First-principles data

Al3InO4 in Amm2 was studied in SevenNet-l3i5 (machine-learned potential) (remark: doubtful: the cell and its end members may not have kept one structure), where its energy of mixing from InO and AlO in the I4/mmm structure equals -33.77 meV/atom.

ordered Al0.5In0.5O in I4mm, no. 107 was studied in SCAN, where its energy of mixing from InO and AlO in the I4/mmm structure equals -43.78 meV/atom.

Within RPA@r²SCAN, ordered Al0.25In0.75O in Amm2, no. 38 is found to have an energy of mixing from InO and AlO in the I4/mmm structure of -19.84 meV/atom.